Relaxed structures from a DFT study of Ta on Si's site at the Si core of the Frank partial of vacancy type in SiC (P63mc)

They can include metastable forms and reference structures, such as a clean host or a free molecule. Learned potentials proposed many of the starting structures, and made any amorphous part.

The defect in the dipole's cell (C360Si359Ta, charge -1), relaxed in r2SCAN:
720
Lattice="15.9459 -19.0004 0.0069 16.0182 19.0004 0.1043 0 0 12.3107" pbc="T T T"
Si 21.266 -10.883 0.045
C 15.937 -9.073 0.032
Si 19.474 -8.433 0.046
C 14.196 -6.488 0.047
C 21.253 -8.995 0.052
Si 24.799 -8.036 0.07
C 19.48 -6.547 0.062
C 24.8 -6.164 0.072
Si 15.982 -5.929 0.06
Si 21.235 -5.863 0.066
C 16.029 -4.059 0.087
C 21.249 -4.002 0.077
C 10.708 -3.709 0.062
Si 17.794 -3.435 0.086
Si 12.548 -3.337 0.091
C 17.867 -1.564 0.107
Si 16.129 -0.934 0.125
Si 21.342 -0.902 0.091
C 16.107 0.93 0.139
C 21.247 0.92 0.122
Si 19.523 1.547 0.12
C 8.986 2.864 0.115
C 14.286 3.411 0.141
C 19.481 3.421 0.108
Si 10.731 3.746 0.144
Si 21.244 3.978 0.09
Si 16.027 4.056 0.122
C 10.687 5.605 0.11
Si 7.119 5.747 0.066
C 16.007 5.931 0.105
Si 12.457 6.376 0.109
Si 17.771 6.568 0.095
C 7.128 7.655 0.065
C 12.468 8.255 0.093
C 17.768 8.462 0.084
Si 10.66 8.684 0.086
Si 15.993 9.077 0.086
C 10.663 10.566 0.071
C 12.688 -1.511 0.165
Si 10.978 -0.87 0.221
Si 14.379 1.55 0.174
C 11.037 0.918 0.277
Si 9.219 1.022 0.389
Si 6.355 0.228 1.226
C 7.998 -3.321 1.409
Si 4.459 -2.308 1.429
C 4.495 -0.359 1.357
C 25.311 0.392 1.423
C 16.788 -16.754 1.491
C 18.621 -14.2 1.528
C 13.237 -14.041 1.521
Si 15.034 -13.49 1.527
C 15.044 -11.571 1.549
C 9.731 -11.108 1.53
Si 13.286 -10.826 1.545
C 7.946 -8.392 1.51
Si 11.514 -8.15 1.544
C 6.166 -5.678 1.483
Si 7.971 -5.228 1.467
C 2.631 -2.904 1.461
Si 24.223 -1.118 1.53
Si 0.794 0.322 1.454
C 6.35 2.285 1.482
Si 2.667 2.877 1.482
Si 20.408 -13.518 1.551
C 20.403 -11.587 1.576
Si 18.61 -10.995 1.565
C 18.6 -9.095 1.58
C 13.267 -8.932 1.559
C 23.925 -8.745 1.605
Si 16.831 -8.455 1.576
Si 22.119 -8.302 1.596
C 16.845 -6.567 1.596
C 22.117 -6.434 1.605
C 11.519 -6.267 1.558
Si 18.611 -5.933 1.603
Si 13.339 -5.832 1.587
Si 23.863 -5.702 1.61
C 18.646 -4.062 1.622
C 13.397 -3.983 1.626
C 23.84 -3.88 1.612
Si 15.182 -3.417 1.63
Si 20.397 -3.398 1.618
Si 9.817 -3.013 1.604
Si 25.5 -2.979 1.604
C 29.114 -2.934 1.602
C 20.486 -1.543 1.633
Si 18.724 -0.93 1.645
C 30.903 -0.307 1.585
Si 27.215 0.523 1.566
C 27.374 2.512 1.606
Si 29.194 3.023 1.607
Si 8.037 3.308 1.63
C 22.07 3.362 1.634
Si 23.857 3.772 1.597
Si 18.634 4.054 1.647
C 8.029 5.219 1.617
C 23.93 5.63 1.616
C 18.637 5.932 1.636
Si 25.749 5.988 1.621
Si 9.777 6.099 1.641
Si 15.125 6.536 1.643
Si 20.416 6.5 1.627
C 9.798 7.983 1.627
Si 7.983 8.377 1.607
C 15.123 8.423 1.628
C 20.418 8.386 1.62
Si 23.994 8.714 1.621
Si 13.33 8.942 1.628
Si 18.657 9.072 1.621
C 13.319 10.842 1.614
C 18.643 10.973 1.609
Si 11.511 11.302 1.609
Si 22.203 11.409 1.607
Si 16.86 11.631 1.61
C 11.497 13.218 1.603
C 16.843 13.553 1.597
Si 13.219 14.09 1.601
Si 18.641 14.171 1.588
Si 14.976 16.754 1.586
C 15.273 -1.553 1.666
Si 13.547 -0.915 1.7
C 13.558 0.927 1.727
C 18.658 0.93 1.653
Si 22.116 1.495 1.689
Si 16.936 1.562 1.672
C 11.674 3.322 1.693
C 16.884 3.44 1.662
Si 13.406 3.99 1.678
C 13.369 5.842 1.65
C 9.948 -1.18 1.79
Si 11.822 1.507 1.789
C 8.762 -0.071 2.039
C 7.282 -0.564 2.61
Si 7.181 -2.514 2.903
Si 3.568 0.304 2.932
C 14.047 -16.693 3.039
Si 15.878 -16.099 3.036
Si 8.847 -7.855 3.048
C 8.833 -5.953 3.024
Si 5.314 -4.952 3.015
C 5.347 -3.006 2.977
C 1.724 -0.326 2.978
C 3.59 2.236 3.01
Si 5.405 2.907 3.031
C 15.918 -14.173 3.061
Si 17.715 -13.556 3.071
Si 12.381 -13.308 3.064
C 17.72 -11.636 3.097
C 12.382 -11.391 3.08
Si 15.944 -10.969 3.092
Si 21.266 -10.883 3.123
Si 10.635 -10.577 3.071
C 15.937 -9.074 3.109
C 21.254 -8.995 3.129
C 10.601 -8.682 3.077
Si 14.179 -8.367 3.103
Si 19.476 -8.43 3.124
Si 24.798 -8.036 3.146
C 14.196 -6.488 3.124
C 19.485 -6.54 3.14
C 24.799 -6.164 3.147
Si 15.982 -5.928 3.137
Si 21.241 -5.854 3.145
Si 10.661 -5.574 3.095
Si 26.521 -5.262 3.149
C 10.708 -3.709 3.139
C 26.491 -3.329 3.148
Si 28.162 -2.33 3.142
C 28.06 -0.272 3.136
Si 29.966 0.354 3.129
Ta 24.45 1.105 3.142
C 5.385 4.871 3.082
Si 7.119 5.747 3.143
C 7.128 7.655 3.143
C 10.663 10.566 3.149
C 21.305 10.841 3.148
Si 19.54 11.582 3.145
C 14.149 13.493 3.141
C 19.53 13.503 3.129
Si 15.931 14.186 3.135
C 15.908 16.115 3.123
Si 17.731 16.749 3.104
C 16.03 -4.059 3.165
C 21.262 -3.981 3.157
Si 17.794 -3.434 3.164
Si 12.548 -3.336 3.168
Si 23.002 -3.285 3.151
C 17.868 -1.563 3.185
C 12.688 -1.511 3.243
C 23.19 -1.336 3.154
Si 16.128 -0.932 3.204
Si 21.331 -0.891 3.174
C 16.107 0.932 3.222
C 21.169 0.921 3.198
Si 19.474 1.554 3.2
C 8.986 2.864 3.193
C 24.673 3.109 3.159
Si 26.554 3.299 3.155
C 14.286 3.411 3.219
C 19.472 3.425 3.189
Si 10.731 3.746 3.222
Si 21.237 3.979 3.18
Si 16.027 4.056 3.202
C 26.598 5.228 3.163
C 10.687 5.606 3.187
C 21.272 5.845 3.17
C 16.008 5.931 3.183
Si 23.075 6.311 3.162
Si 12.457 6.376 3.186
Si 17.771 6.568 3.175
C 23.077 8.193 3.159
C 12.468 8.255 3.17
C 17.768 8.462 3.162
Si 10.66 8.684 3.164
Si 21.322 8.947 3.158
Si 15.993 9.077 3.164
C 15.975 10.98 3.151
Si 14.176 11.553 3.151
Si 10.978 -0.87 3.298
Si 14.378 1.55 3.254
C 11.038 0.918 3.355
Si 9.219 1.023 3.467
Si 6.355 0.228 4.304
C 4.495 -0.359 4.434
Si 7.971 -5.228 4.545
C 7.998 -3.321 4.486
C 2.631 -2.904 4.538
Si 4.459 -2.308 4.506
Si 0.794 0.322 4.53
C 16.789 -16.754 4.568
C 18.621 -14.2 4.605
C 13.237 -14.04 4.599
Si 15.034 -13.489 4.604
Si 20.408 -13.518 4.629
C 15.044 -11.57 4.626
C 9.731 -11.107 4.607
Si 18.61 -10.995 4.641
Si 13.286 -10.826 4.622
C 13.267 -8.932 4.634
C 7.946 -8.392 4.586
Si 11.514 -8.15 4.62
C 11.519 -6.267 4.634
C 6.166 -5.678 4.561
C 6.35 2.285 4.56
Si 2.667 2.877 4.559
C 20.403 -11.587 4.653
C 18.6 -9.095 4.656
C 23.925 -8.745 4.682
Si 16.831 -8.455 4.653
Si 22.119 -8.302 4.672
C 16.845 -6.567 4.673
C 22.118 -6.434 4.682
Si 18.611 -5.933 4.681
Si 13.339 -5.832 4.664
Si 23.863 -5.702 4.683
C 18.646 -4.063 4.699
C 13.397 -3.983 4.703
C 23.84 -3.88 4.688
Si 15.182 -3.417 4.708
Si 20.397 -3.398 4.701
Si 9.817 -3.013 4.681
Si 25.499 -2.978 4.693
C 29.115 -2.934 4.679
C 15.273 -1.553 4.744
C 20.486 -1.544 4.714
Si 18.725 -0.93 4.725
C 30.903 -0.307 4.661
Si 27.218 0.52 4.714
C 18.656 0.93 4.747
Si 22.135 1.489 4.707
C 27.376 2.512 4.694
Si 29.194 3.023 4.69
Si 8.037 3.308 4.707
C 16.884 3.44 4.743
C 22.075 3.359 4.722
Si 23.86 3.776 4.725
Si 18.635 4.054 4.732
C 8.029 5.219 4.694
C 23.931 5.633 4.705
C 13.369 5.842 4.729
C 18.637 5.931 4.717
Si 25.75 5.989 4.708
Si 9.777 6.099 4.719
Si 15.125 6.536 4.721
Si 20.416 6.499 4.711
C 9.797 7.983 4.704
Si 7.983 8.377 4.684
C 15.123 8.423 4.706
C 20.418 8.386 4.699
Si 23.994 8.714 4.699
Si 13.33 8.942 4.706
Si 18.657 9.072 4.699
C 13.319 10.842 4.692
C 18.643 10.973 4.687
Si 11.511 11.303 4.687
Si 22.203 11.409 4.685
Si 16.86 11.631 4.687
C 11.497 13.218 4.681
C 16.843 13.553 4.675
Si 13.219 14.09 4.679
Si 18.64 14.171 4.665
Si 14.976 16.754 4.662
Si 24.223 -1.115 4.771
Si 13.547 -0.915 4.778
C 13.558 0.927 4.807
Si 16.935 1.562 4.76
C 11.674 3.322 4.771
Si 13.406 3.99 4.756
C 9.948 -1.18 4.867
C 25.323 0.385 4.851
Si 11.822 1.507 4.868
C 8.761 -0.071 5.116
C 7.282 -0.563 5.687
Si 7.181 -2.513 5.981
Si 3.568 0.304 6.008
C 14.053 -16.692 6.118
Si 15.879 -16.098 6.114
C 15.919 -14.172 6.139
Si 17.716 -13.555 6.148
Si 12.385 -13.299 6.143
Si 10.638 -10.574 6.148
Si 8.847 -7.854 6.125
C 8.833 -5.953 6.101
Si 5.314 -4.951 6.093
C 5.347 -3.006 6.054
C 1.725 -0.326 6.055
C 3.59 2.237 6.088
Si 5.405 2.907 6.109
C 17.72 -11.636 6.174
C 12.388 -11.383 6.158
Si 15.945 -10.969 6.169
Si 21.266 -10.883 6.2
C 15.937 -9.073 6.186
C 21.253 -8.995 6.206
C 10.601 -8.68 6.153
Si 14.179 -8.366 6.179
Si 19.474 -8.433 6.202
Si 24.799 -8.035 6.223
C 14.196 -6.488 6.2
C 19.48 -6.547 6.218
C 24.8 -6.164 6.221
Si 15.982 -5.929 6.215
Si 21.235 -5.863 6.224
Si 10.661 -5.574 6.173
Si 26.523 -5.26 6.228
C 16.029 -4.059 6.242
C 21.249 -4.002 6.236
C 10.708 -3.709 6.217
Si 17.794 -3.435 6.243
Si 12.548 -3.337 6.246
Si 22.985 -3.315 6.239
C 26.498 -3.332 6.229
Si 28.169 -2.33 6.223
C 28.104 -0.274 6.229
Si 29.979 0.353 6.212
C 24.712 3.093 6.245
Si 26.545 3.319 6.238
C 5.385 4.872 6.16
C 26.609 5.247 6.241
Si 7.119 5.747 6.221
Si 23.075 6.321 6.243
C 7.128 7.655 6.22
C 23.077 8.2 6.237
C 12.468 8.255 6.248
C 17.768 8.462 6.241
Si 10.66 8.684 6.241
Si 21.322 8.949 6.236
Si 15.993 9.077 6.242
C 10.663 10.566 6.227
C 21.305 10.843 6.225
C 15.975 10.981 6.229
Si 14.176 11.553 6.228
Si 19.54 11.582 6.223
C 14.15 13.493 6.218
C 19.53 13.504 6.207
Si 15.931 14.186 6.212
C 15.908 16.115 6.2
Si 17.731 16.749 6.181
C 17.867 -1.565 6.264
C 12.688 -1.511 6.321
C 23.136 -1.43 6.257
Si 16.129 -0.934 6.283
Si 21.342 -0.901 6.257
C 16.108 0.93 6.305
C 21.247 0.919 6.268
Si 24.449 1.254 6.348
Si 14.379 1.55 6.335
Si 19.525 1.546 6.275
C 8.986 2.864 6.271
C 14.286 3.41 6.298
C 19.483 3.42 6.268
Si 10.731 3.746 6.299
Si 21.247 3.974 6.266
Si 16.027 4.056 6.282
C 10.687 5.605 6.265
C 21.275 5.844 6.251
C 16.007 5.931 6.262
Si 12.457 6.376 6.264
Si 17.771 6.568 6.255
Si 10.978 -0.87 6.376
C 11.038 0.918 6.433
Si 9.219 1.022 6.545
Si 6.355 0.228 7.381
C 4.495 -0.358 7.512
C 16.791 -16.753 7.646
C 6.165 -5.677 7.638
Si 7.971 -5.228 7.622
C 7.998 -3.32 7.564
C 2.631 -2.904 7.616
Si 4.459 -2.308 7.584
Si 0.798 0.322 7.609
C 6.349 2.285 7.638
Si 2.668 2.878 7.637
C 18.622 -14.2 7.683
C 13.243 -14.034 7.677
Si 15.037 -13.487 7.682
Si 20.409 -13.518 7.706
C 15.047 -11.568 7.704
C 20.404 -11.588 7.731
C 9.735 -11.097 7.685
Si 18.61 -10.995 7.719
Si 13.29 -10.821 7.699
C 18.599 -9.096 7.735
C 13.268 -8.929 7.712
Si 16.83 -8.456 7.731
C 7.946 -8.389 7.664
Si 11.514 -8.149 7.698
C 11.519 -6.266 7.712
Si 13.339 -5.833 7.742
C 30.915 -0.307 7.741
Si 18.64 14.171 7.743
Si 14.98 16.754 7.741
C 23.926 -8.746 7.76
Si 22.119 -8.304 7.751
C 16.843 -6.568 7.751
C 22.118 -6.437 7.76
Si 18.61 -5.935 7.759
Si 23.867 -5.707 7.764
C 18.644 -4.065 7.778
C 13.396 -3.984 7.781
C 23.846 -3.892 7.768
Si 15.181 -3.418 7.786
Si 20.395 -3.4 7.778
Si 9.817 -3.013 7.759
Si 25.491 -2.958 7.767
C 29.119 -2.936 7.758
C 15.272 -1.554 7.822
C 20.482 -1.545 7.792
Si 24.228 -1.068 7.786
Si 18.728 -0.933 7.803
C 25.33 0.455 7.803
Si 27.212 0.528 7.773
C 18.682 0.928 7.817
Si 22.236 1.477 7.798
Si 16.953 1.561 7.834
C 27.384 2.526 7.768
Si 29.196 3.028 7.766
Si 8.037 3.308 7.785
C 11.674 3.322 7.849
C 22.106 3.347 7.793
C 16.889 3.439 7.82
Si 23.889 3.797 7.786
Si 13.406 3.99 7.834
Si 18.641 4.049 7.808
C 8.029 5.219 7.772
C 23.938 5.65 7.779
C 13.369 5.842 7.806
C 18.639 5.929 7.794
Si 25.759 6.002 7.783
Si 9.777 6.099 7.796
Si 15.125 6.536 7.799
Si 20.418 6.498 7.788
C 9.798 7.982 7.782
Si 7.983 8.377 7.761
C 15.122 8.423 7.784
C 20.418 8.386 7.776
Si 23.995 8.718 7.777
Si 13.33 8.942 7.784
Si 18.657 9.073 7.777
C 13.32 10.842 7.769
C 18.643 10.974 7.765
Si 11.511 11.302 7.765
Si 22.203 11.411 7.762
Si 16.86 11.631 7.765
C 11.498 13.217 7.759
C 16.844 13.554 7.752
Si 13.22 14.09 7.757
C 9.947 -1.18 7.945
Si 13.547 -0.915 7.856
C 13.558 0.926 7.885
Si 11.822 1.507 7.946
C 8.761 -0.071 8.194
C 7.282 -0.564 8.765
C 5.347 -3.005 9.132
Si 7.181 -2.514 9.059
C 1.728 -0.326 9.134
Si 3.569 0.304 9.087
C 14.054 -16.691 9.195
Si 15.88 -16.098 9.192
C 15.92 -14.171 9.217
Si 17.716 -13.555 9.226
Si 12.389 -13.293 9.219
C 12.391 -11.379 9.235
Si 15.945 -10.968 9.248
Si 10.64 -10.57 9.227
C 10.602 -8.677 9.232
Si 8.848 -7.853 9.203
C 8.833 -5.952 9.179
Si 5.314 -4.951 9.17
C 3.59 2.237 9.166
Si 5.405 2.908 9.186
C 5.385 4.872 9.238
C 17.721 -11.636 9.252
Si 21.266 -10.884 9.278
C 15.937 -9.073 9.264
C 21.253 -8.996 9.284
Si 14.179 -8.366 9.258
Si 19.474 -8.433 9.279
Si 24.8 -8.038 9.301
C 14.195 -6.488 9.279
C 19.481 -6.547 9.296
C 24.803 -6.17 9.302
Si 15.981 -5.929 9.293
Si 21.236 -5.863 9.3
Si 10.661 -5.574 9.251
Si 26.522 -5.257 9.304
C 16.028 -4.06 9.32
C 21.251 -4.001 9.312
C 10.708 -3.709 9.295
Si 17.793 -3.435 9.32
Si 12.548 -3.337 9.324
Si 22.991 -3.312 9.306
C 26.496 -3.328 9.303
Si 28.169 -2.327 9.297
C 17.866 -1.565 9.34
C 23.15 -1.428 9.308
Si 21.351 -0.9 9.329
C 28.108 -0.272 9.292
Si 29.979 0.353 9.285
C 21.267 0.917 9.35
Si 24.469 1.27 9.28
C 8.985 2.864 9.349
C 24.727 3.114 9.311
Si 26.552 3.328 9.309
C 19.491 3.417 9.343
Si 21.26 3.964 9.332
C 26.616 5.258 9.318
C 10.687 5.605 9.342
Si 7.119 5.747 9.299
C 21.279 5.839 9.324
C 16.007 5.93 9.339
Si 23.076 6.324 9.316
Si 12.457 6.376 9.342
Si 17.771 6.567 9.33
C 7.129 7.655 9.298
C 23.077 8.203 9.315
C 12.468 8.254 9.326
C 17.768 8.462 9.318
Si 10.661 8.683 9.319
Si 21.322 8.951 9.313
Si 15.993 9.077 9.319
C 10.664 10.564 9.304
C 21.305 10.844 9.303
C 15.975 10.98 9.307
Si 14.176 11.553 9.306
Si 19.54 11.583 9.301
C 14.15 13.493 9.296
C 19.53 13.505 9.285
Si 15.931 14.186 9.29
C 15.91 16.115 9.278
Si 17.732 16.749 9.259
C 12.687 -1.512 9.398
Si 16.129 -0.934 9.359
C 16.115 0.93 9.377
Si 14.383 1.55 9.41
Si 19.542 1.541 9.353
C 14.287 3.41 9.375
Si 10.73 3.746 9.377
Si 16.028 4.055 9.357
Si 10.978 -0.87 9.454
C 11.036 0.918 9.51
Si 9.218 1.022 9.622
Si 6.355 0.228 10.459
C 7.998 -3.32 10.642
C 4.495 -0.358 10.59
C 16.79 -16.753 10.723
C 7.946 -8.389 10.742
C 6.165 -5.677 10.716
Si 7.97 -5.228 10.7
C 2.631 -2.904 10.694
Si 4.459 -2.308 10.662
Si 0.798 0.322 10.687
C 6.349 2.285 10.715
Si 2.668 2.878 10.715
C 18.622 -14.2 10.761
C 13.242 -14.035 10.754
Si 15.036 -13.487 10.76
Si 20.409 -13.518 10.784
C 15.047 -11.568 10.782
C 20.404 -11.588 10.809
C 9.734 -11.098 10.763
Si 18.61 -10.995 10.797
Si 13.289 -10.821 10.778
C 18.599 -9.096 10.813
C 13.268 -8.929 10.792
C 23.926 -8.746 10.838
Si 16.83 -8.456 10.809
Si 22.119 -8.304 10.828
Si 11.514 -8.149 10.777
C 16.844 -6.568 10.829
C 22.118 -6.438 10.838
C 11.519 -6.266 10.791
Si 18.61 -5.935 10.836
Si 13.339 -5.833 10.82
Si 23.867 -5.708 10.84
C 23.846 -3.893 10.843
Si 9.817 -3.013 10.837
Si 25.492 -2.96 10.842
C 29.119 -2.936 10.834
Si 24.228 -1.073 10.824
C 30.914 -0.307 10.817
C 25.323 0.453 10.774
Si 27.209 0.527 10.814
C 27.382 2.524 10.843
Si 29.195 3.027 10.841
Si 23.887 3.797 10.842
C 8.029 5.219 10.849
Si 7.983 8.376 10.84
C 13.32 10.842 10.847
C 18.643 10.974 10.842
Si 11.511 11.302 10.842
Si 22.203 11.411 10.84
Si 16.86 11.631 10.843
C 11.498 13.217 10.835
C 16.844 13.554 10.831
Si 13.22 14.089 10.834
Si 18.64 14.171 10.821
Si 14.979 16.754 10.818
C 18.644 -4.064 10.854
C 13.396 -3.984 10.859
Si 15.181 -3.417 10.863
Si 20.395 -3.4 10.852
C 15.272 -1.554 10.899
C 20.482 -1.545 10.866
Si 13.547 -0.915 10.933
Si 18.728 -0.933 10.877
C 18.681 0.928 10.893
Si 22.218 1.483 10.907
Si 16.952 1.561 10.909
Si 8.037 3.308 10.863
C 11.674 3.322 10.926
C 22.103 3.349 10.872
C 16.889 3.439 10.895
Si 13.406 3.99 10.91
Si 18.64 4.05 10.879
C 23.937 5.649 10.852
C 13.369 5.842 10.884
C 18.639 5.929 10.868
Si 25.758 6.001 10.856
Si 9.777 6.099 10.874
Si 15.125 6.536 10.876
Si 20.418 6.499 10.859
C 9.798 7.982 10.86
C 15.123 8.423 10.861
C 20.418 8.386 10.852
Si 23.995 8.718 10.854
Si 13.33 8.942 10.861
Si 18.657 9.073 10.853
C 9.948 -1.18 11.023
C 13.558 0.926 10.959
Si 11.822 1.507 11.022
C 8.761 -0.071 11.272
C 7.282 -0.564 11.843
Si 7.181 -2.514 12.136
Si 5.314 -4.951 12.248
C 5.347 -3.006 12.21
C 1.725 -0.326 12.213
Si 3.568 0.304 12.165
Si 24.456 1.254 12.224
C 3.59 2.237 12.244
C 14.052 -16.693 12.271
Si 15.879 -16.098 12.269
C 15.919 -14.172 12.295
Si 17.716 -13.555 12.304
Si 12.384 -13.3 12.295
C 17.72 -11.636 12.33
C 12.387 -11.385 12.312
Si 15.944 -10.969 12.326
Si 10.637 -10.574 12.305
C 10.601 -8.68 12.311
Si 14.179 -8.366 12.337
Si 8.847 -7.854 12.281
C 8.833 -5.953 12.257
Si 10.661 -5.574 12.329
Si 5.405 2.907 12.264
C 5.385 4.872 12.316
Si 17.731 16.749 12.338
Si 26.523 -5.261 12.379
Si 22.985 -3.315 12.374
C 26.498 -3.334 12.377
Si 28.168 -2.33 12.371
C 23.136 -1.43 12.36
C 28.099 -0.274 12.356
Si 29.977 0.353 12.358
C 24.706 3.088 12.377
Si 26.543 3.317 12.38
C 26.607 5.245 12.394
C 21.274 5.846 12.398
Si 23.075 6.32 12.39
C 23.077 8.199 12.392
Si 21.322 8.949 12.39
C 21.305 10.843 12.38
C 15.975 10.98 12.384
Si 14.176 11.553 12.384
Si 19.54 11.582 12.378
C 14.15 13.493 12.374
C 19.53 13.504 12.362
Si 15.931 14.186 12.368
C 15.908 16.115 12.357
